a-InGaZnO₄ obtained at a quenching rate of 270 K ps⁻¹, In atom (bonded to 5 O; 2.90 Å from the defect) at interstitial H (charge +1; as a hydroxyl; nearest metals Zn at 2.3 Å, In at 2.5 Å, Zn at 2.8 Å, In at 2.9 Å and Zn at 3.1 Å) by DFT-r2SCAN (remark: not checked against measurements; a learned potential made the glass; without the cell's charged background, about 0.2 eV higher per unit of positive charge; with the core hole its sign may differ) => initial-state In 1s core-level binding energy shift relative to the In average in the defect-free film 0.30 eV, initial-state In 1s core-level binding energy shift relative to the same atom in the defect-free structure 0.13 eV